First-principles data

With HSE12s, we obtain for intermetallic Sc9NiPd2 (Immm) a density of states within about 0.4 eV of the Fermi energy of 0.800 states/eV per atom and a mixing enthalpy with respect to Immm Sc3Ni and Immm Sc3Pd of 5.252 meV/atom.
Calculations on intermetallic ReIr5 (Cmmm) with r²SCAN yield a density of states within about 0.4 eV of the Fermi energy of 0.719 states/eV per atom and a highest zone-center phonon frequency of the computed cell of 206.8 cm-1.
With SOGGA, we obtain for intermetallic La2PdIrIn4 (Amm2) a density of states within about 0.4 eV of the Fermi energy of 0.575 states/eV per atom and a mixing enthalpy with respect to Cmcm LaIrIn2 and Cmcm LaPdIn2 of 4.932 meV/atom.
With HISS, we obtain for CaRhSn (P4/nmm) a density of states within about 0.4 eV of the Fermi energy of 0.435 states/eV per atom.
With HSE12, we obtain for intermetallic Pd2RhAl3 (P-3m1) a density of states within about 0.4 eV of the Fermi energy of 0.332 states/eV per atom.
With r²SCAN-L, we obtain for TaSi5C4Ge2 (P3m1) a density of states within about 0.4 eV of the Fermi energy of 0.275 states/eV per atom.
Calculations on intermetallic Bi2Rh (C2/m) with WC (remark: doubtful) yield a density of states within about 0.4 eV of the Fermi energy of 0.731 states/eV per atom.
Calculations on the titanium cobalt germanide TiCo2Ge (I4/mmm) with r²SCAN+rVV10 yield a density of states within about 0.4 eV of the Fermi energy of 0.213 states/eV per atom, an electron spin polarization in an energy window around E_F of 94.32 % and a largest single-site spin moment (m_max) of 1.179 Bohr magnetons.
Calculations on Cu2GeS3 (P31m) (on the lattice of Cu2GeSe3) with HSE06 (remark: doubtful: a control may not isolate what it is meant to, or may not be quite as described) yield a density of states within about 0.4 eV of the Fermi energy of 0.256 states/eV per atom.
Calculations on TiTaCN (P31m) with HSE06 yield a density of states within about 0.4 eV of the Fermi energy of 0.276 states/eV per atom.
With HSE06, we obtain for intermetallic MnFe2Al3 (Cmmm) a density of states within about 0.4 eV of the Fermi energy of 0.339 states/eV per atom, an electron spin polarization in an energy window around E_F of -29.13 % and a largest single-site spin moment (m_max) of 4.105 Bohr magnetons.
Calculations on intermetallic Zr4Ta4HgAu3 (I4mm) with HSE06 yield a density of states within about 0.4 eV of the Fermi energy of 0.660 states/eV per atom.
Calculations on Hf4Ti4BiAsSb2 (Amm2) with optB86b-vdW yield a density of states within about 0.4 eV of the Fermi energy of 0.684 states/eV per atom.
Calculations on ordered PtGe0.5Si0.5 (Pmn2_1) with HSE06 yield a density of states within about 0.4 eV of the Fermi energy of 0.200 states/eV per atom.
With PBEsol, we obtain for the hafnium tungsten titanium nitride HfWTiN3 (P-3m1) (on the lattice of HfZrTiN3) a density of states within about 0.4 eV of the Fermi energy of 0.490 states/eV per atom.
Calculations on intermetallic Nb3CuAu2Zn6 (Cmmm) (-3.6% uniaxial strain along [010]) with vdW-DF-cx yield a density of states within about 0.4 eV of the Fermi energy of 0.424 states/eV per atom and a uniaxial normal stress (compression negative) of -3.306 GPa.